{"formula": "BaMoV2O8", "sg": "P-3m1", "xc": "MS2", "magnetization M [μB/atom]": 0.17}